DFT (LDA) predicts that a neutral vacancy on the aluminum sublattice (site 2 of 3) in GaAl₃O₆ (No. 8) (periodic cell with 30 atoms) has a M_tot per cell of 3 μ_B and a maximum site-projected spin moment of 0.502 μ_B. r²SCAN+rVV10 predicts that iron incorporated on the hafnium sublattice in HfSnS₄ (No. 164) (site fraction 1/4) has a M_tot per cell of 2 μ_B and a maximum site-projected spin moment of 2.163 μ_B. DFT-PBE gives Zn substituting for Mn in Sc2MnSe4 (I41/amd) (1 in 4) a M_tot per cell of 15 μ_B and a maximum site-projected spin moment of 4.229 μ_B. DFT-r2SCAN predicts that copper incorporated on the zinc sublattice in ZnCd₃O₄ (No. 215) (site fraction 1/4) has a M_tot per cell of 1.074 μ_B and a maximum site-projected spin moment of 0.643 μ_B. r²SCAN+D3(BJ)-ATM predicts that vanadium incorporated on the hafnium sublattice (site 3 of 3) in Hf₃Zr₃N₄O₆ (No. 8) (x_V = 16.7%) has a M_tot per cell of 1 μ_B and a maximum site-projected spin moment of 0.843 μ_B. DFT-PBEsol gives bismuth incorporated on the silicon sublattice in Cd₂GeSiO₆ (No. 146) (site fraction 1/4) a M_tot per cell of 0.926 μ_B and a maximum site-projected spin moment of 0.123 μ_B. DFT-PBEsol predicts that neutral copper in an interstitial position in ZnSiN₂ (No. 156) (periodic cell with 36 atoms) has a M_tot per cell of 1 μ_B and a maximum site-projected spin moment of 0.229 μ_B. DFT-PBE predicts that Fe substituting for Ti (6-fold site) in BaSrTi2O6 (P4mm) (1 in 6) has a M_tot per cell of 4 μ_B and a maximum site-projected spin moment of 2.886 μ_B. DFT-PBEsol gives a neutral vacancy on the silicon sublattice in GeSi₂N₄ (No. 122) (periodic cell with 28 atoms) a M_tot per cell of 4 μ_B and a maximum site-projected spin moment of 0.465 μ_B. DFT-PBE gives a neutral lattice vacancy in body-centered tetragonal C (periodic cell with 32 atoms) (remark: doubtful) a M_tot per cell of 2 μ_B. DFT-PBE predicts that a neutral vacancy on the aluminum sublattice in alpha-Al₂O₃ (No. 167) (periodic cell with 40 atoms) has a M_tot per cell of 3 μ_B and a maximum site-projected spin moment of 0.381 μ_B. DFT-PBE gives phosphorus incorporated on the selenium sublattice in KNaSe (No. 216) (site fraction 1/8) a M_tot per cell of 1 μ_B and a maximum site-projected spin moment of 0.877 μ_B.